Calculations on In1 Sn1 Te2 (space group P4/mmm, no. 123) (+1% biaxial strain in the (001) plane) with MACE-MPA-0 (machine-learned potential) yield a volume of 32.5 Å3/atom.
Calculations on Mo1 O9 W2 (space group Cmmm, no. 65) (+2.4% biaxial strain in the (001) plane) with DFT-PBE yield a volume of 16.0 Å3/atom.
With optB88-vdW, we obtain for Hg7S4Se3 (space group R3m) a volume of 28.5 Å3/atom.
With PET-OMat-S+D3(BJ) (machine-learned potential), we obtain for Sb3 Sc1 Se4 Te2 (space group R3m, no. 160) (+1% biaxial strain in the (0001) plane) a volume of 27.7 Å3/atom.